PET-OMAD-S (machine-learned potential) predicts that Ti2HgN2 (P4mm) has a volume per atom of 15.9 A^3/atom.